According to DFT-r2SCAN, TlMnAuS2 (Cmme) has a valence-band separation E$_{v1}$ − E$_{v2}$ within the VBM spin channel of 0.00 eV. According to DFT-r2SCAN, Ba$_{2}$AgTeO$_{6}$ (I4/m, no. 87) has a valence-band separation E$_{v1}$ − E$_{v2}$ within the VBM spin channel of 0.20 eV. At the r2SCAN+U level, BaNiB2O5 (P1) shows a valence-band separation E$_{v1}$ − E$_{v2}$ within the VBM spin channel of 0.30 eV. According to DFT-r2SCAN, La4FeOS6 (Cm) has a valence-band separation E$_{v1}$ − E$_{v2}$ within the VBM spin channel of 0.82 eV. According to r2SCAN+U, CrGeVO$_{6}$ (P4$_{2}$nm, no. 102) has a valence-band separation E$_{v1}$ − E$_{v2}$ within the VBM spin channel of 0.00 eV. At the r2SCAN+U level, Fe2ScF9 (P-3m1) shows a valence-band separation E$_{v1}$ − E$_{v2}$ within the VBM spin channel of 0.00 eV. At the DFT-r2SCAN level, ScNpO$_{4}$ (Cmmm, no. 65) shows a valence-band separation E$_{v1}$ − E$_{v2}$ within the VBM spin channel of 0.54 eV. According to r2SCAN+U, Sr$_{2}$CoSbO$_{6}$ (C2/m, no. 12) has a valence-band separation E$_{v1}$ − E$_{v2}$ within the VBM spin channel of 0.02 eV.